{"compound": "hexagonal In2Fe6B", "space_group": "#189", "method": "HSE", "calculated band gap [eV]": 0.00}
{"compound": "NiAs-type ScTe(11-20)", "system": "14.1 Å thin film", "method": "HSE", "calculated band gap [eV]": 0.00}
{"compound": "monoclinic Ga3In3P4Sb2", "space_group": "#8", "method": "evGW0@r2SCAN", "calculated band gap [eV]": 0.85}
{"compound": "rhombohedral GaCdSbSe(11-20)", "space_group": "#160", "system": "15.1 Å thin film", "method": "HSE", "calculated band gap [eV]": 1.48}
{"compound": "Hf6Sb2As", "system": "slab cut parallel to the (10-10) plane, thickness: approx. 13 Å, indexing: ordered cell, substitution: Ti for outermost Hf", "method": "HISS", "calculated band gap [eV]": 0.00}
{"compound": "monoclinic VP4(001)", "space_group": "#12", "system": "4.9 Å thin film", "method": "r2SCAN+rVV10", "calculated band gap [eV]": 0.00}
{"compound": "TiTaNb2C3", "space_group": "R3m", "method": "HSE03", "calculated band gap [eV]": 0.00}
{"compound": "trigonal TlBeSbCl6", "space_group": "#143", "system": "2D sheet, 1-layer-thick film", "method": "r²SCAN", "calculated band gap [eV]": 3.34}
{"compound": "CrPd3Au", "space_group": "C2/c", "system": "(001) surface, 4.5 Å film", "method": "PBEsol+DMFT", "remark": "not the ground state", "calculated band gap [eV]": 0.00}
{"compound": "orthorhombic SnSrS2(100)", "space_group": "#31", "system": "6.2 Å thin film", "method": "HSE", "calculated band gap [eV]": 0.00}
{"compound": "monoclinic LuO2(010)", "space_group": "#12", "system": "3.6 Å thin film", "method": "optB88-vdW", "calculated band gap [eV]": 2.48}
{"compound": "Ir3Si", "system": "slab cut parallel to the (101) plane, ca. 11 Å thick, outermost iridium exchanged for platinum", "method": "HSE", "calculated band gap [eV]": 0.00}
{"compound": "orthorhombic PdLaSi2", "space_group": "#63", "method": "r²SCAN", "calculated band gap [eV]": 0.00}
{"compound": "monoclinic PbCdK2O4", "space_group": "#10", "method": "DD-r2SCANH", "calculated band gap [eV]": 2.86}
{"compound": "NbCoGe", "space_group": "F-43m", "system": "(110) surface, 18.0 Å film", "method": "HISS", "calculated band gap [eV]": 0.52}
{"compound": "wolframite-type MoZnO4(001)", "system": "4.9 Å thin film", "method": "GGA-PBEsol", "calculated band gap [eV]": 3.24, "observed": "bulk MoZnO4 (wolframite, P2/c): band gap 3.22 eV"}